With r2SCAN with HSE06 band edges, we obtain for a C-site vacancy in hexagonal Al5C3N [P63mc] (Wyck. 2b, frac. coords. 1/3 2/3 0.98) (remark: further charges may be stable) a trap level Et − Ev (+2/+1) of 1.33 eV, a trap depth Ec − Et (+2/+1) of 0.30 eV, a trap level Et − Ev (+1/0) of 1.57 eV and a donor ionization energy (+1/0) of 0.06 eV.
With r2SCAN meta-GGA, we obtain for dilute-limit Sn incorporation in D03 W3Ta (remark: it replaces W) a ΔH_soln (at solute saturation) of 1.73 eV and a volume change of 4.6 Å³ per solute atom.
With r2SCAN meta-GGA, we obtain for the trigonal Al2Co3Mn (0001) surface [P-3m1] (half a plane of Co termination above Al, Co and Al and, on the other side, half a plane of Co termination above Al, Co and Mn) a mean specific surface energy of 2.52 J m-2 and an azimuthally averaged mean surface stress (tensile > 0) of 1.4 N/m.
With HSE06 hybrid DFT, we obtain for a Cl atom occupying an O lattice site in cubic spinel zinc indate a trap level Et − Ev (+1/0) of 2.92 eV and a donor ionization energy (+1/0) of 0.03 eV.